Formula; Space group; System; Functional; Remark; Result
4H-carborundum; P6₃mc; Ga–Cl complex (Ga_Si–Cl_C), 4H polytype, charge -1, spin 1/2, on the hexagonal site of C and the hexagonal site of Si, about C1 symmetry, nucleus: Si with 4 C at 1.88 to 1.89 Å and 1 Si at 2.64 Å, 2.64 Å from the atom with the most spin; PBEsol on HSE06 geometries; -; ∫(ρ↑ − ρ↓) dV over the atom's Voronoi cell 0.048 electrons
amorphous In-Ga-Zn-O (In:Ga:Zn = 2:1:3); -; "Zn atom (bonded to 3 O; to 4 O without the defect; 2.70 Å from the defect) at interstitial H (charge -1; as a hydroxyl; nearest metals Zn at 2.5 Å, Ga at 2.7 Å, Zn at 2.7 Å, In at 2.9 Å and In at 2.9 Å)"; DFT-r2SCAN; "not checked against measurements; a learned potential made the glass; it may ionize in a larger cell; metals trap two of the electrons, and in HSE06 such forms are almost never as stable as charge +1; includes a lasting rearrangement of the glass; without the cell's charged background, about 0.2 eV higher per unit of positive charge; with the core hole its sign may differ"; "Zn 1s binding energy shift without final-state effects, relative to the Zn average in the defect-free film 0.68 eV; initial-state Zn 1s core-level shift (CLS) from the same atom's binding energy in the pristine structure 0.37 eV"